Simulation summary

Q: What does DFT-r2SCAN give for SrCdBiH (#129) (remark: doubtful: two programs disagree under PBEsol)?
A: The lattice parameter c is 9.279 Å.

Q: What does DFT-PBEsol give for SrPbBr (#166) (remark: doubtful)?
A: The lattice parameter c is 30.08 Å.

Task: estimate the DFT-PBEsol result for FeNiAu2 (#99) (remark: doubtful).
Answer: lattice parameter c 7.326 Å